{"compound": "NbSi2", "space_group": "#180", "system": "niobium-site beryllium (BeNb), rich limits from the elemental reference phases or the onset of spontaneous vacancy formation, neglecting secondary compound phases", "method": "PBEsol on r²SCAN geometries", "remark": "not checked against measurements", "solution energy (Nb-rich, Be from bulk Be) [eV]": 3.72, "solution energy (Si-rich, Be from bulk Be) [eV]": 1.74}
{"compound": "3C-SiC", "space_group": "#216", "system": "silicon-site tungsten (WSi), 3C polytype, charge 0, spin 1, about Td symmetry, nucleus: W with 4 C at 2.03 Å, part of the defect and with the most spin", "method": "HSE06", "net spin on the atom (in its Voronoi cell) [electrons]": 1.421, "net s spin on the atom (in its PAW sphere) [electrons]": 0.108, "net d spin on the atom (in its PAW sphere) [electrons]": 1.303, "net f spin on the atom (in its PAW sphere) [electrons]": -0.002}
{"compound": "corundum (Al2O3)", "system": "carbon–yttrium complex (CO–YAl), charge 0, spin 1, about C1 symmetry, nucleus: Y with 5 O at 2.06 to 2.33 Å and 1 C at 2.35 Å, part of the defect, 2.35 Å from the atom with the most spin", "method": "PBEsol on HSE06 geometries", "net spin on the atom (in its Voronoi cell) [electrons]": 0.074}
{"compound": "non-crystalline HfAl2O5", "system": "one Kr atom, at one cell's bottleneck, in a ring of 1 Al, 4 Hf and 5 O atoms, centred 1.61 Å from the nearest atom of the undisturbed glass, closest contact Kr to Al 2.43 Å, at the transition state", "method": "r²SCAN+rVV10", "remark": "a learned potential made the glass; bonds of the glass change; a lower path may be missing", "Bader charge of Kr [e]": 0.00, "largest displacement of an atom of the glass [Å]": 1.12, "strain energy of the glass [eV]": 4.77, "strain energy that stays once the gas is removed [eV]": 0.18}
{"compound": "earliest intermediate in the water-mediated cleavage of the Si-O bond joining SiF3 to OSiH3 (a SiO2 cluster model) in water", "system": "6 further explicit waters, in pure water, associative path; at this point: adduct", "method": "ωB97M-V/SMD//B3LYP-D4", "Si-O Wiberg bond order (bond to the leaving group)": 0.67, "intrinsic atomic orbital charge on the central Si [e]": 2.02, "intrinsic atomic orbital charge on the leaving O [e]": -1.01}
{"compound": "reaction Hf(CH3O)(MeCp)2(NH2)* → Hf(CH3O)(MeCp)2(NH)* + H* on Hf/N-terminated HfN(100)", "method": "rev-vdW-DF2", "remark": "this method puts whole depositions too far uphill", "reaction energy (each species adsorbed separately) [eV]": 0.09}
{"compound": "Si0.5Ge0.5(100)-(2×1), with one F on each dimer atom", "system": "etch step F2(g) → F (on a further Ge and a further Si) + F (on the site's own Si), with the surface's Ge-Si parted (the first reaction of F2 near the Si-Ge dimer bond of (*Ge)2(*GeF)SiF), near the site: one Ge atom starts bonded to F at 1.74, Si at 2.40, Si at 2.41, Si at 2.46 Å, 1.22 nm² cell", "method": "transition-state theory on rev-vdW-DF2//r²SCAN+rVV10", "remark": "r2SCAN+rVV10 missed its lab check on barriers; another bond may react more easily; one random arrangement of the alloy; the saddle may be that of another motion", "log10 of the rate of crossing the barrier in s⁻¹ (from the gas at 1 Torr, per free site, 25 °C)": 4.3, "log10 of the rate of crossing the barrier in s⁻¹ (from the gas at 1 Torr, per free site, 250 °C)": 4.0, "log10 of the rate of crossing the barrier in s⁻¹ (from the gas at 1 Torr, per free site, 600 °C)": 4.0}
{"compound": "low-cristobalite SiO2(101) with 4.9 single silanol groups per square nanometre", "system": "reaction O-H* + Mn(MeCp)(CO)3 → O-Mn(CO)3* + MeCpH (first ligand exchange), 1.63 nm² supercell", "method": "transition-state theory on HSE06-D3(BJ)//r²SCAN+rVV10", "remark": "r2SCAN+rVV10 missed its lab check on barriers; a higher saddle may lie on the way; the products lie above the transition state", "log10 of the rate constant of crossing the barrier in s⁻¹ (from the adsorbed state, 100 °C)": -14.3, "log10 of the rate constant of crossing the barrier in s⁻¹ (from the adsorbed state, 200 °C)": -8.4, "log10 of the rate constant of crossing the barrier in s⁻¹ (from the adsorbed state, 300 °C)": -4.6, "log10 of the rate constant of crossing the barrier in s⁻¹ (from the adsorbed state, 400 °C)": -1.9}